Calculated properties

LAK on r2SCAN geometries gives an In atom (bonded to 6 O; 3.20 Å from the defect) at interstitial H (charge +1; as a hydroxyl; nearest metals Ga at 2.2 Å, In at 2.6 Å, In at 3.0 Å, Ga at 3.1 Å and In at 3.2 Å) in amorphous In-Ga mixed oxide with a molar In-to-Ga ratio of 3:1 (remark: such values missed their lab check, which had only other elements; a learned potential made the glass) a ¹¹⁵In NMR quadrupolar coupling parameter C_Q of 183 MHz.
r2SCAN gives an In atom (bonded to 4 O and 2 H; to 6 O without the defect; 1.86 Å from the defect) at an O vacancy holding two H (charge 0; as two H on metals; the missing O was bonded to 3 In and 1 Zn; nearest metals Zn at 1.9 Å, In at 2.1 Å, In at 2.2 Å, In at 2.8 Å and In at 3.0 Å) in amorphous In-Zn mixed oxide with a molar In-to-Zn ratio of 1:1 (remark: such values missed their lab check, which had only other elements; a learned potential made the glass) a ¹¹⁵In NMR quadrupolar coupling parameter C_Q of 225 MHz and a η (EFG) of 0.85.